OH-terminated α-cristobalite SiO₂(101) with 4.9 single Si-OH groups per nm², band of the O-H stretch of weakly hydrogen-bonded OH bonded to Si (one mode per cell) at the reacting site before the step Hf-O-H* + SiMe3(NMe2) → Hf-O-SiMe3* + HNMe2 (earlier: HfCl4 binds at O-H and loses Cl as HCl, then H2O replaces the grafted group's Cl with OH, releasing HCl (three times)), cell area 1.6 nm²
functional: r²SCAN+rVV10
mean bond length ⟨r⟩ of the stretching bonds: 0.969 Å
bond-projected interatomic force constant in Cartesian coordinates: 46.8 eV/Å²
H-bond length d(H···O): 2.29 Å

a-InGaZnO₄ (6.9 OH/nm²), band of the antisymmetric Mo-O stretch of O bonded to Mo (one mode per cell) at the reacting site before the step O-MoO2Cl* + H2O → O-MoO2(OH)* + HCl (earlier: MoO2Cl2 binds at O-H and loses Cl as HCl), cell area 1.2 nm²
functional: r²SCAN+rVV10
remark: one small patch, and a learned potential made the glass
mean bond length ⟨r⟩ of the stretching bonds: 1.708 Å
bond-projected interatomic force constant in Cartesian coordinates: 43.3 eV/Å²

H-terminated Si(100)-(2×1) (one H per dimer atom), band of the C-N stretch of N bonded to C and Mo (mixed with the Mo-N stretch of N bonded to C and Mo; the 3rd highest in wavenumber of 3 such; 2 modes per cell) at the reacting site after the step Si-H* + Mo(NtBu)2(NMe2)2 → Si-Mo(NtBu)2(NMe2)* + HNMe2, cell area 1.2 nm²
functional: r²SCAN+rVV10
remark: the product may have lower forms
mean bond length ⟨r⟩ of the stretching bonds: 1.446 Å
bond-projected interatomic force constant in Cartesian coordinates: 15.0 eV/Å²
participation of the named motion in the band: 20 %

β-Si3N4(0001) with 6.0 OH and 6.0 NH per nm², band of the N-H stretch of hydrogen-bonded NH bonded to two Si (one mode per cell) at the reacting site before the step O-H* + SiMe3(NMe2) → O-SiMe3* + HNMe2, 1.5 nm² cell
functional: rev-vdW-DF2
mean bond length ⟨r⟩ of the stretching bonds: 1.032 Å

clean W(110), band of the antisymmetric N-C stretch of CH3 bonded to N (mixed with the rock of CH3 bonded to N; the higher in wavenumber of 2 such; one mode per cell) at the reacting site after the step SiMe3(NMe2) → SiMe3* + NMe2*, cell area 1.1 nm²
functional: DFT-PBEsol
remark: the product may have lower forms
mean bond length ⟨r⟩ of the stretching bonds: 1.467 Å

clean Rh(111), band of the antisymmetric C-H stretch of CH3 bonded to Al and Rh (2 modes per cell) at the reacting site after the step AlMe3 → AlMe2* + Me*, cell area 1.0 nm²
functional: rev-vdW-DF2
remark: the product may have lower forms
mean bond length ⟨r⟩ of the stretching bonds: 1.107 Å

hydroxylated (1̄11) face of monoclinic-phase HfO₂ with singly coordinated OH at 2.3 nm⁻² and bridging OH at 2.3 nm⁻², band of the C-C stretch of CH3 bonded to C (mixed with the C-C stretch of CH2 bonded to C and Si; one mode per cell) at the reacting site after the step O-H* + Si(nPr)Cl3 → O-Si(nPr)Cl2* + HCl, cell area 1.3 nm²
functional: r²SCAN+rVV10
remark: the product may have lower forms
mean bond length ⟨r⟩ of the stretching bonds: 1.526 Å
bond-projected interatomic force constant in Cartesian coordinates: 18.1 eV/Å²
participation of the named motion in the band: 63 %

AlN(101̄0) fully covered with Al–OH and N–H groups (one adsorbate per top-layer Al or N), band of the Si-O stretch of O bonded to Al and Si (mixed with the Al-O stretch of O bonded to Al and Si; one mode per cell) at the reacting site after the step O-H* + SiMe3(NMe2) → O-SiMe3* + HNMe2, cell area 0.9 nm²
functional: DFT-PBEsol
remark: the product may have lower forms
mean bond length ⟨r⟩ of the stretching bonds: 1.654 Å

adsorbate-free InAs(110), band of the Hf-Cl stretch of Cl bonded to Hf (the higher in wavenumber of 2 such; one mode per cell) at the reacting site after the step HfCl4 → HfCl3* + Cl*, cell area 1.6 nm²
functional: r²SCAN+rVV10
remark: the product may have lower forms
mean bond length ⟨r⟩ of the stretching bonds: 2.286 Å

hydroxyl-terminated hexagonal La₂O₃(0001) with a surface OH density of 10.0 nm⁻², band of the O-H stretch of weakly hydrogen-bonded OH bonded to three La (one mode per cell) at the reacting site after the step O-H* + SiMe3(NMe2) → O-SiMe3* + HNMe2, cell area 1.2 nm²
functional: r²SCAN+rVV10
remark: one of several forms of this termination; the product may have lower forms
mean bond length ⟨r⟩ of the stretching bonds: 0.963 Å
bond-projected interatomic force constant in Cartesian coordinates: 49.2 eV/Å²
H-bond length d(H···C): 2.47 Å